First-principles data

## TiSbTe (Immm, #71)
DFT-PBEsol results
remark: without LO-TO splitting
top zone-centre optical mode: 280 cm^-1

## Mg<sub>4</sub>NiCu (P4/mcc, #124)
MACE-MPA-0 (machine-learned potential) results
remark: without LO-TO splitting
top zone-centre optical mode: 263 cm^-1

## InAl<sub>4</sub>N<sub>2</sub>P<sub>3</sub> (R3m, #160)
SevenNet-l3i5 (machine-learned potential) results
remark: without LO-TO splitting
top zone-centre optical mode: 653 cm^-1

## InAl4As3Sb2 (Cm)
PET-OMat-S+D3(BJ) (machine-learned potential) results
remark: without LO-TO splitting
top zone-centre optical mode: 356 cm^-1

## Sr<sub>5</sub>MgIn<sub>4</sub> (P4/mmm, #123)
DFT-PBEsol results
remark: without LO-TO splitting
top zone-centre optical mode: 160 cm^-1

## BaCoNiP<sub>2</sub> (I-4m2, #119)
DFT-PBEsol results
remark: without LO-TO splitting
top zone-centre optical mode: 363 cm^-1

## MgRhCuSn (F-43m)
DFT-PBEsol results
remark: without LO-TO splitting
top zone-centre optical mode: 267 cm^-1

## TaRu<sub>2</sub> (I4<sub>1</sub>/amd, #141)
PET-OMat-S (machine-learned potential) results
remark: without LO-TO splitting
top zone-centre optical mode: 219 cm^-1

## CoAsTe (P2<sub>1</sub>3, #198)
DFT-PBEsol results
remark: without LO-TO splitting
top zone-centre optical mode: 270 cm^-1

## Ta8W (I4/mmm)
PET-OMAD-S (machine-learned potential) results
remark: without LO-TO splitting
top zone-centre optical mode: 147 cm^-1

## KPbBi (P6<sub>3</sub>mc, #186)
PET-OMAD-S (machine-learned potential) results
remark: without LO-TO splitting
top zone-centre optical mode: 122 cm^-1

## CaLa<sub>2</sub>Pt<sub>2</sub> (P4/mbm, #127)
MACE-MPA-0 (machine-learned potential) results
remark: without LO-TO splitting
top zone-centre optical mode: 155 cm^-1